ZrMnSi (space group No. 62) | DFT-r2SCAN | energy of the FM state above the lowest magnetic order (collinear or noncollinear): 71 meV per magnetic atom
Fe2GeSiZr2 (space group P-6) | DFT-r2SCAN | energy of the FM state above the lowest magnetic order (collinear or noncollinear): 72 meV per magnetic atom
GdGa$_{2}$ (space group No. 191) | DFT-r2SCAN | energy of the FM state above the lowest magnetic order (collinear or noncollinear): 9 meV per magnetic atom
YMnGe (space group No. 62) | DFT-r2SCAN | energy of the FM state above the lowest magnetic order (collinear or noncollinear): 75 meV per magnetic atom